First-principles data

At the DFT (PBEsol) level, La2RhNiB2N2 (P-4m2, #115) (remark: without LO-TO splitting) shows a highest Γ-point phonon frequency of 985 cm-1.

According to DFT (PBEsol), ZnSnO3 (Amm2, #38) (remark: without LO-TO splitting) has a highest Γ-point phonon frequency of 717 cm-1.

According to EAM (force field), FeCo3Pd (Imm2, #44) (remark: without LO-TO splitting) has a highest Γ-point phonon frequency of 279 cm-1.

According to DFT (PBEsol), CoRh4 (I4/m, #87) (remark: without LO-TO splitting) has a highest Γ-point phonon frequency of 237 cm-1.

According to PET-OMat-S+D3(BJ) (machine-learned potential), In2AlSb3 (Imm2, #44) (remark: without LO-TO splitting) has a highest Γ-point phonon frequency of 300 cm-1.

At the r2SCAN meta-GGA level, BaCe4Y4 (I4/mmm, #139) (remark: without LO-TO splitting) shows a highest Γ-point phonon frequency of 134 cm-1.

According to MACE-MPA-0 (machine-learned potential), ZrTaMo6 (Amm2, #38) (remark: without LO-TO splitting) has a highest Γ-point phonon frequency of 232 cm-1.

According to rVV10, ordered TiS1.5Te0.5 (P3m1, #156) (remark: without LO-TO splitting) has a highest Γ-point phonon frequency of 356 cm-1.

At the SevenNet-l3i5 (machine-learned potential) level, TiScBr6 (R-3) (remark: without LO-TO splitting) shows a highest Γ-point phonon frequency of 232 cm-1.

According to DFT (PBEsol), SrP6 (Fddd) (remark: without LO-TO splitting) has a highest Γ-point phonon frequency of 435 cm-1.

According to r2SCAN meta-GGA, TiTaNb (P3m1) (remark: without LO-TO splitting) has a highest Γ-point phonon frequency of 166 cm-1.

At the DFT (PBEsol) level, La2ZnPtO6 (C2/m, #12) (remark: without LO-TO splitting) shows a highest Γ-point phonon frequency of 654 cm-1.

According to DFT (PBEsol), MnFe2Ge3 (Cmmm) (remark: without LO-TO splitting) has a highest Γ-point phonon frequency of 336 cm-1.

According to SevenNet-l3i5+D3(BJ) (machine-learned potential), Sc2InAl2N5 (P-1, #2) (remark: without LO-TO splitting) has a highest Γ-point phonon frequency of 687 cm-1.

At the HSE06 hybrid DFT level, Mg3BN3 (P4/mmm) (+1.5% biaxial strain in the (100) plane, other dimensions held) (remark: without LO-TO splitting) shows a highest Γ-point phonon frequency of 1770 cm-1.

According to DFT (PBEsol), InF3 (R-3c, #167) ((0001) in-plane biaxial strain of +0.75%) (remark: without LO-TO splitting) has a highest Γ-point phonon frequency of 583 cm-1.